{"compound": "Ag3In2Sn", "space_group": "P4/mmm", "system": "+0.75% uniaxial strain along [100]", "method": "LAK", "computed band gap [eV]": 0.00}
{"compound": "Al4C2Sn", "space_group": "R3m", "system": "at 8 GPa", "method": "PBE+D3(BJ)", "change in volume [%]": -7.273}
{"compound": "monoclinic magnesium zinc sulfide MgZn₅S₆", "space_group": "Cm", "method": "PBE0@PBE", "computed smallest direct gap [eV]": 4.056}
{"compound": "tetragonal aluminum antimonide AlSb", "space_group": "P4/mmm", "system": "in the GaSb lattice", "method": "r2SCAN", "computed band gap [eV]": 0.00, "observed": "unstrained AlSb (F-43m): band gap 1.58 eV (indirect)"}
{"compound": "rhombohedral CGePb₂", "space_group": "R3m", "method": "PBE", "elastic Debye temperature [K]": 181.0}
{"compound": "monoclinic As₆SbSn₅", "space_group": "Cm", "method": "PET-OMAD-S (machine-learned potential)", "volume [Å³ per atom]": 24.6}
{"compound": "W3Ta3PtAg", "space_group": "Pmmm", "method": "PBEsol", "volume [Å³ per atom]": 16.3}
{"compound": "monoclinic GeSnTe₂", "space_group": "Pm", "method": "PET-OMat-S (machine-learned potential)", "volume [Å³ per atom]": 31.3}
{"compound": "rhombohedral Bi₃SbTe₆", "space_group": "R3m", "method": "HSEsol", "computed band gap [eV]": 0.38}
{"compound": "rhombohedral As₄Ga₅P", "space_group": "R3m", "system": "+1.5% equibiaxial strain in (0001)", "method": "GFN1-xTB (tight binding)", "energy relative to the unstrained cell [meV/atom]": 3.885, "mean in-plane stress, positive in tension [GPa]": 1.730}
{"compound": "bcc Pt", "method": "GFN1-xTB (tight binding)", "energy relative to the fcc structure [meV/atom]": 10.91}
{"compound": "orthorhombic intermetallic CoCu₃", "space_group": "Pmmm", "method": "PBE", "density of states within about 0.2 eV of the Fermi level [states/eV per atom]": 0.859, "mean Fermi velocity [10⁵ m/s]": 2.940, "spin polarisation near the Fermi level [%]": -64.68, "largest spin moment on one atom [μB]": 1.614}